compound; case; functional; remark; result
amorphous indium gallium zinc oxide with an atomic ratio of In:Ga:Zn = 10:1:1; "O atom (of a hydroxyl; neighbours In at 2.14 Å (which has 5 O), In at 2.17 Å (6 O); H at 0.966 Å; 0.97 Å from the defect) at interstitial H (charge +1; as a hydroxyl; nearest metals In at 2.8 Å, Zn at 2.8 Å, In at 2.9 Å, Ga at 3.4 Å and In at 3.7 Å)"; r2SCAN with a full core hole; "such values missed their lab check; a learned potential made the glass; includes a lasting rearrangement of the glass"; "shift of the onset of the O K-edge absorption (relative to the same atom without the defect) 1.29 eV; shift of the centroid of the O K-edge absorption (relative to the same atom without the defect) 1.08 eV"
reaction NH3* + F* → NH2* + HF* on the Al/Ru-terminated RuAl(110) surface; -; rev-vdW-DF2; this method missed its lab check; activation barrier from the separately adsorbed reactants 1.28 eV
a single Bi adatom at an A step (with a square microfacet) of Cu(111); -; transition-state theory on RPBE with r2SCAN+rVV10's prefactor; "the same calculation in r2SCAN+rVV10 missed its lab check on barriers; only a scale, as the barrier is under 3 kT"; "rate per path of hopping on the terrace (25 °C) 2.2e+11 s⁻¹; rate per path of hopping on the terrace (100 °C) 3.1e+11 s⁻¹; rate per path of hopping on the terrace (250 °C) 4.4e+11 s⁻¹; rate per path of hopping on the terrace (400 °C) 5.4e+11 s⁻¹"
layered hexagonal (held flat) AlN with Li on 12.5% of the cation sites and Si on 25% of the cation sites; stress-free, one quasi-random Al30Si12Li6N48 cell; r2SCAN+rVV10; -; "effective coordination number of Al 4.6; mean bond length of Al 1.932 Å; effective coordination number of Li 4.8; mean bond length of Li 2.056 Å; effective coordination number of Si 4.3; mean bond length of Si 1.807 Å"
baddeleyite (zirconia); substitutional vanadium on the Zr site, charge -1, spin 1, about C1 symmetry, nucleus: V with 7 O at 2.02 to 2.33 Å, part of the defect and with the most spin; r2SCAN on HSE06 geometries; -; net spin on the atom (in its Voronoi cell) 1.871 electrons
clean, distorted cubic TaN(100) surface; "C atom (bonded to 3 H and C; one of 4 alike) of intact adsorbed SiH3(NiPr2), surface coverage 0.65 nm⁻²"; RPBE ΔSCF on r2SCAN+rVV10 geometries; "not checked against measurements; the thin slab distorts; the surface is metastable, as it has a lower form; the slab is probably too thin, so it may be 0.4 eV off; at best metastable, as a reacted form is lower; the hole is probably overscreened in this small cell"; core-level C 1s binding-energy shift (relative to C bonded to 3 H and C in gaseous SiH3(NiPr2), after adding the adsorbate-free surface's work function) -1.44 eV
amorphous In-Zn oxide (In:Zn = 1:1); O atom (bonded to 2 In and 2 Zn at 1.94 to 2.10 Å), defect-free, quenched sample 6; r2SCAN; "such values missed their lab check; a learned potential made the glass"; "quadrupole coupling C_Q of ¹⁷O -2.08 MHz; field-gradient asymmetry η 0.66"
O vacancy near the amorphous SiO2/β-Ga2O3(-201) interface; 3.7 Å into the β-Ga2O3 from interface 1, at a site bonded to 3 Ga, Fermi level at the VBM of β-Ga2O3, against O2 molecules; HISS; "one site in one model; a nearby site is lower; a lower state of another sort isn't counted; not converged with the cell's size; not checked against measurements"; formation energy (charge +2) -1.92 eV
In dangling bond on an In atom backed by two As and two O, near the interface of Al2O3 with In-terminated InAs(001); 1.0 Å into the InAs from interface 1, the upper cation-terminated (001) face of InAs against Al2O3, total charge 0, reaction: In-H → bare In + H in a nearby bond; r2SCAN + harmonic transition-state theory; "one path at one site in one model; the bonds that change differ from those named; HSE06 and r2SCAN have different tops; a lower spin state wasn't relaxed; only H's modes are counted; no tunnelling; not checked against measurements"; "kinetic isotope effect on the forward rate, hydrogen over deuterium (at 125 °C) 2.3; kinetic isotope effect on the forward rate, hydrogen over deuterium (at 400 °C) 1.7; kinetic isotope effect on the reverse rate, hydrogen over deuterium (at 125 °C) 2.4; kinetic isotope effect on the reverse rate, hydrogen over deuterium (at 400 °C) 1.8"
β-ZrF4(-111); reaction Zr* + 4 F* + 3 C2H6(g) → Zr vacancy + ZrF(C2H5)3(g) + 3 HF(g) at a top Zr atom (originally bonded to 6 F), 1.80 nm² cell; RPBE//r2SCAN+rVV10; r2SCAN+rVV10 missed its lab check on which materials etch; overall reaction energy per atom removed 8.20 eV
initially bare Ag(111), after adsorbing 3.5 Br per nm²; 0.86 nm² cell; r2SCAN+rVV10; this method missed its lab check on level shifts; "work function 5.33 eV; change in work function from the unmodified surface 0.82 eV"
reaction Ru(dmpd)2* → Ru(CH3C(CH)CHC(CH2)CH3)(dmpd)* + H* on Ru(0001); dmpd: 2,4-dimethylpentadienyl; r2SCAN+rVV10//rev-vdW-DF2; the same calculation in rev-vdW-DF2 missed its lab check; "activation barrier from the adsorbed reactant 0.25 eV; energy of the transition state relative to the gas-phase reactant -1.71 eV"